Simulation summary

crystal	system	theory	remark	result
N on O's site in amorphous InGaZnO4	at an O site originally bonded to Ga at 2.02 Å, In at 2.11 Å, In at 2.16 Å, In at 2.29 Å	HISS	a learned potential made the glass; not checked against measurements, and a related check on crystals missed; one site in one model; includes a lasting rearrangement of the glass	charge-state transition level (+/−) under the CBM 1.32 eV; charge-state transition level (+/−) referenced to the VBM 2.23 eV
interstitial O in amorphous In-Ga-Zn oxide (In:Ga:Zn = 3:1:1)	at a site where it rests at charge 0 as a peroxide ion, with O bonded to In at 2.26 Å, In at 2.29 Å, In at 2.31 Å, and O bonded to In at 2.27 Å, In at 2.28 Å	DD-PBE0	a learned potential made the glass; not checked against measurements, and a related check on crystals missed; a single hole may be bound too weakly; one site in one model	charge-state transition level (0/−) under the CBM 0.31 eV; charge-state transition level (−/2−) under the CBM 0.71 eV; charge-state transition level (0/−) referenced to the VBM 2.48 eV; charge-state transition level (−/2−) referenced to the VBM 2.07 eV
F dopant at the O site of amorphous Ga-Zn-O with cation ratio Ga:Zn = 1:5	on a threefold-coordinated O site with Ga (1.80, 1.82 Å) and Zn (1.96 Å) neighbors in the pristine host	HSE06	a learned potential made the glass; not checked against measurements; one site in one model; the ion has left its site, so it's more like an interstitial near a neutral vacancy; a lower form of another sort isn't counted	charge-state transition level (+/−) under the CBM -0.07 eV
interstitial O in amorphous In-Ga-Zn oxide (In:Ga:Zn = 2:3:1)	at a site where it rests at charge 0 as a peroxide ion, with O bonded to Ga at 1.93 Å, Ga at 1.96 Å, and O bonded to Ga at 2.00 Å, Ga at 2.07 Å	r²SCAN	a learned potential made the glass; not checked against measurements, and a related check on crystals missed; the RPA puts such levels lower in energy; one site in one model; includes a lasting rearrangement of the glass	charge-state transition level (0/2−) under the CBM 0.69 eV
F_O defect in a-In-Ga-Zn-O with a cation ratio of In:Ga:Zn = 1:2:1	oxygen site, nearest neighbors in the defect-free cell: Zn 1.99 Å, In 2.16 Å, Ga 2.18 Å, In 2.23 Å	r²SCAN	a learned potential made the glass; not checked against measurements; one site in one model; includes a lasting rearrangement of the glass	charge-state transition level (+/−) under the CBM -0.70 eV
N on O's site in amorphous In-Zn oxide (In:Zn = 2:1)	at an O site originally bonded to In at 2.04 Å, In at 2.05 Å, In at 2.11 Å	HISS	a learned potential made the glass; not checked against measurements, and a related check on crystals missed; a single hole may be bound too weakly; one site in one model; includes a lasting rearrangement of the glass	charge-state transition level (+/0) under the CBM 1.57 eV; charge-state transition level (+/0) referenced to the VBM 1.21 eV